Calculated properties

We ran PBEsol on r2SCAN geometries on Pd incorporated on the Si sublattice in TiSi [Pnma] (chemical potentials bounded by the elemental phases or spontaneous vacancy formation, competing compounds not considered) (remark: not checked against measurements) and found that its heat of solution of bulk palladium at the Ti-rich limit is -0.42 eV and its heat of solution of bulk palladium at the Si-rich limit is 1.29 eV. We ran harmonic transition-state theory on optB88-vdW//rev-vdW-DF2 on the reaction RhCp(CO)2* → Rh(cyclo[CCHCHCHCH])(CO)2* + H* on Rh(111) precovered with 5.7 CO per nm² (1.57 nm² cell) (remark: the same calculation in rev-vdW-DF2 missed its lab check on clean surfaces' barriers; a ligand is bound by another atom than usual; an adsorbate's ring lies on the surface, and has nearly left its metal; the barrier may be too high, as the path starts above the reactants' lowest state) and found that its log₁₀(k_−1/s⁻¹), reverse step, per site with θ = 1 for each reacting adsorbate, T = 300 °C is 2.2. When the reaction Ru(dmbd)(CO)3* → Ru(CH3C(CH2)C(CH2)CH2)(CO)3* + H* on Ru(10-15) precovered with 1.2 dmbd per nm² (1.69 nm² cell, dmbd: 2,3-dimethylbutadiene) is calculated with r2SCAN+rVV10//rev-vdW-DF2 (remark: the same calculation in rev-vdW-DF2 missed its lab check on clean surfaces' barriers), the saddle-point energy with respect to the gaseous reactant is -4.12 eV. We ran HSE06 on r2SCAN+rVV10 geometries on Pca2₁ Hf0.5Zr0.5O2 with 6.25% Ho on cation sites, compensated by vacancies on 1.56% of O sites (stress-free, single Hf15Zr15Ho2O63 special quasirandom structure, collective polarization reversal through the nonpolar tetragonal intermediate) (remark: not checked against measurements) and found that its polarization switching barrier is 45.2 meV per formula unit. When P63mc ZnO containing 1.2×10²¹ cm⁻³ of Ge_Zn substitutional defects (2.78% of Zn sites) (neutral dopants in a periodic supercell, lattice constants fixed at the undoped r2SCAN values, 3m site symmetry, without SOC) is calculated with HSE06 on r2SCAN geometries (remark: not checked against measurements; another form is close in energy, and other methods may prefer it), the EF − EC (rigid-band approximation, undoped host at the same electron concentration) is 1.663 eV and the N(EF) of the undoped host with rigid bands filled to the same electron concentration is 2.9e+21 per eV per cm³. When the Sb primary knock-on atom (PKA) in AlSb [F-43m] (T = 0 K, 144 atoms, CN = 4 (Al), initial velocity along [1 0.08 0.09], 55° off the PKA→bonded neighbor vector, impact parameter b = 1.6 Å to Al 4.9 Å ahead) is calculated with r2SCAN molecular dynamics (remark: not checked against measurements), the displacement threshold energy Ed for creating a stable defect of any kind is 13.7 eV and the threshold displacement energy for Frenkel pair formation (not necessarily involving the struck atom) is 13.7 eV. We ran RPBE//rev-vdW-DF2 on CH3NH2(ads) → CH3(ads) + NH2(ads) on Al-terminated ZrAl3-type ZrAl3(110) and found that its Ea from the adsorbed reactant is 1.67 eV and its saddle-point energy with respect to the gaseous reactant is 0.99 eV. We ran r2SCAN on an In atom (bonded to 7 O; 3.69 Å from the defect) at an O vacancy (charge 0; the missing O was bonded to 1 In and 2 Ga; nearest metals Ga at 1.1 Å, Ga at 1.7 Å, In at 2.6 Å, In at 3.0 Å and Zn at 3.3 Å) in amorphous In-Ga-Zn oxide (In:Ga:Zn = 2:1:1) (remark: not checked against measurements; a learned potential made the glass; with the core hole its sign may differ) and found that its In 1s XPS binding energy shift (initial-state approximation) referenced to the mean of all In sites in the defect-free film is 0.13 eV and its ΔEB(In 1s, initial state) with respect to the same site in the defect-free cell is -0.01 eV. When Ga/Ni(100) (single adatom) is calculated with r2SCAN+rVV10 (remark: this method missed its lab check on barriers), the lowest-barrier direction's hop activation energy is 0.561 eV and the barrier for replacement of a surface-layer atom by the adatom (exchange process) is 1.120 eV. When the Si–vacancy pair in diamond-cubic Ge (total spin moment of 1 μB in the -1 charge state and 2 μB in the -2 charge state) is calculated with DD-r2SCAN (remark: the spin is unsure; the pair isn't bound at some charges), the (1−/2−) double acceptor level above the valence band is 0.35 eV and the (1−/2−) double acceptor level below the conduction band is 0.36 eV. When a Sb-on-Ga antisite in zinc-blende GaSb [F-43m] (total spin moment of 0 μB in the +2 charge state and 1 μB in the +1 charge state) is calculated with DD-r2SCAN (remark: such barriers missed their lab check, and real ones can be far lower), the Marcus barrier for conduction-band electron capture by the +2 charge state is 0.32 eV, the classical h⁺ capture barrier (CCD curve crossing, q_initial = +1) is 0.11 eV and the Marcus barrier for hole capture in charge state +1 is 0.12 eV. We ran harmonic transition-state theory on r2SCAN+rVV10//rev-vdW-DF2 on bond cleavage in SiH2Cl2* giving SiHCl2* + H* on Si-terminated C54-TiSi2(111) after preadsorption of 5.9 I atoms nm⁻² (surface cell area 1.36 nm²) (remark: the same calculation in rev-vdW-DF2 missed its lab check on clean surfaces' barriers; the layer has a lower arrangement that the search missed; the surface itself rearranges; counts from the reactant's rearranged layer; the top may be too high, as its layer is in a higher form than the reactant's) and found that its decadic logarithm of the reactive sticking coefficient at 300 °C in the absence of blocking by the layer is -10.2. When an O atom (bonded to 3 Ga; 2.71 Å from the defect) at an O vacancy with one H 2.4 Å away (charge -1; as H on metal; the missing O was bonded to 2 Ga and 1 Zn; the metals nearest to the vacant site are Ga at 1.5 Å, Zn at 1.7 Å, Ga at 2.1 Å, Ga at 2.6 Å and Ga at 2.9 Å) in non-crystalline Ga-Zn oxide of metal composition Ga:Zn = 5:1 is calculated with HSE06 on r2SCAN geometries (remark: such values missed their lab check; a learned potential made the glass; metals trap two of the electrons), the ¹⁷O quadrupole coupling constant (C_Q) is 6.38 MHz. When S on O's site next to Ti on Hf's site in monoclinic HfO2 [P21/c] (charge -2, spin 1, on the O site with 3 Hf at a mean 2.08 Å, about C1 symmetry, nucleus: O with 3 Hf at 2.10 to 2.15 Å and 1 Ti at 2.22 Å, 2.22 Å from the atom with the most spin) is calculated with PBEsol on HSE06 geometries, the ¹⁷O hyperfine coupling (Axx + Ayy + Azz)/3 is 1.52 MHz, the ¹⁷O dipolar hyperfine coupling T (A∥ = a_iso + 2T) is 1.47 MHz and the ∫(ρ↑ − ρ↓) dV over the atom's Voronoi cell is 0.049 electrons. When the band of the O-H stretch of hydrogen-bonded OH bonded to two Al and Hf (one mode per cell) at the reacting site after the step O-H* + O-Hf(OH)3* → (O)2Hf(OH)2* + H2O (earlier: HfCl4 binds at O-H and loses Cl as HCl, then H2O replaces the grafted group's Cl with OH, releasing HCl (three times)) on OH-terminated α-Al2O3(0001) with 15.3 bridging OH nm⁻² (cell area 1.4 nm²) is calculated with PBEsol (remark: such values missed their lab check in r2SCAN+rVV10; the product may have lower forms), the band position (harmonic approximation) is 3295 cm⁻¹. We ran RPBE//rev-vdW-DF2 on the reaction WO2Cl2* + Si* → WO2Cl* + SiCl* on Si-terminated tetragonal WSi2(112) precovered with 12.9 O per nm² (surface cell area 1.24 nm²) (remark: the barrier may be far too high, as the path may not begin at the reactant's lowest pose; the surface itself rearranges; the layer rearranges into a higher form than its reference, and a lower one may exist; may include a further rebuilding of the surface; only an estimate, as no saddle converged; it binds differently on the clean surface) and found that its ΔETS relative to the clean surface (gas-phase reference for both) is 5.64 eV. When the elementary step *(CH3)2NNH2 → *CH3N(CH2)NH2 + *H on Ir(111) in the presence of 1.9 adsorbed MeCp per nm² (surface cell area 1.61 nm²) is calculated with RPBE//rev-vdW-DF2 (remark: any barrier to entering the layer is left out), the saddle-point energy with respect to the gaseous reactant is 1.11 eV. We ran HSE06 on a vacant In site close to the coherent, pseudomorphic In0.5Ga0.5As/InP(001) interface (8.1 Å into the In0.5Ga0.5As from interface 1, site bonded to 4 As) (remark: one site in one model; one charge is only metastable; the defect moves or rebonds away from this site; not converged with the cell's size; this method missed its lab check) and found that its vertical transition level relative to the valence band maximum of In0.5Ga0.5As, q = +1 → 0 is 1.04 eV, its reorganisation energy released in charge state 0 after vertical charge transition from +1 is 0.25 eV, its vertical transition level relative to the valence band maximum of In0.5Ga0.5As, q = 0 → +1 is 0.32 eV, its reorganisation energy released in charge state +1 after vertical charge transition from 0 is 0.47 eV and its mass-weighted displacement ΔQ between charge states +1 and 0 is 7.7 amu^½ Å. When an ordered monolayer of the thiol C12H26S (R-SH → RS* + ½ H2, R = dodecyl) on bare WC(0001), ending in W (1-molecule cell, 4.55 molecules/nm²) is calculated with BEEF-vdW on rev-vdW-DF2 geometries (remark: this kind of calculation missed its lab check; such changes were mostly too negative), the coating-induced work function change is -2.21 eV. When an In atom (bonded to 5 O; 3.52 Å from the defect) at interstitial H (charge -1; as a hydroxyl; nearest metals Ga at 2.5 Å, In at 2.6 Å, In at 2.6 Å, Ga at 2.6 Å and In at 3.1 Å) in amorphous mixed oxide of indium, gallium and zinc in the atomic proportions 3:1:1 is calculated with LAK on r2SCAN geometries (remark: such values missed their lab check, which had only other elements; a learned potential made the glass; metals trap two of the electrons, and in HSE06 such forms are almost never as stable as charge +1), the C_Q (e²qQ/h) of ¹¹⁵In is 234 MHz. When wurtzite Zn0.67Mg0.33O with Ge on 4.17% of the cation sites and compensating vacancies on 4.17% of the cation sites (stress-free, one quasi-random Zn28Mg16Ge2O48 cell, single domain) is calculated with LDA (remark: not checked against measurements), the piezoelectric tensor component e33 is 1.61 C/m2, the piezoelectric tensor component e31 is -0.56 C/m2, the piezoelectric tensor component e15 is -0.45 C/m2 and the effective piezoelectric stress coefficient e31,f of a clamped film is -1.52 C/m2. We ran r2SCAN molecular dynamics on one impact of a neutral 35 eV Ar atom on amorphous SiO2 with 1.4 free OH groups per nm² (normal incidence, impact line 0.34 Å from an O atom 0.6 Å below the top and 1.46 Å from a Si atom 1.2 Å below the top, slab at 0 K) (remark: one trajectory, not a mean; a learned potential made the glass) and found that its max. Ar depth relative to the highest host atom (positive below, negative above) is 3.67 Å, its nearest approach of the impinging particle to any hydrogen atom is 2.36 Å, its nearest approach of the impinging particle to any oxygen atom is 1.55 Å and its nearest approach of the impinging particle to any silicon atom is 1.90 Å. When gaseous RhMe2 (name: dimethylrhodium) is calculated with binary-encounter-Bethe (BEB) theory on G0W0 levels//ωB97X-D3(BJ) (remark: not checked against measurements), the σ_ion (total, electron impact, 10 eV) is 0.648 Å², the σ_ion (total, electron impact, 12 eV) is 1.75 Å², the σ_ion (total, electron impact, 15 eV) is 3.71 Å², the σ_ion (total, electron impact, 20 eV) is 6.99 Å², the σ_ion (total, electron impact, 30 eV) is 11.2 Å² and the σ_ion (total, electron impact, 50 eV) is 14.2 Å². We ran LAK on r2SCAN geometries on a Zn atom (neighbours O at 1.97, 2.01, 2.16 and 2.18 Å; nearest metal Ga at 2.68 Å; 1.9 Å from the defect) at an O vacancy holding one H (charge 0; as H on metal; the missing O was bonded to 1 In, 1 Ga and 1 Zn; nearest metals Ga at 1.9 Å, Zn at 1.9 Å, In at 2.5 Å, Ga at 2.6 Å and In at 2.9 Å) in InGaZnO4 in the amorphous state (remark: not checked against measurements; a learned potential made the glass; it may ionize in a larger cell; the isotropic part lacks core polarization; this form is never the stable one in HSE06) and found that its Fermi contact term a_iso for ⁶⁷Zn is 117 MHz, its smallest-magnitude principal component of the zinc-67 hyperfine interaction is 107 MHz, its zinc-67 principal hyperfine parameter A of intermediate magnitude is 109 MHz and its ⁶⁷Zn hyperfine tensor eigenvalue of greatest magnitude is 134 MHz.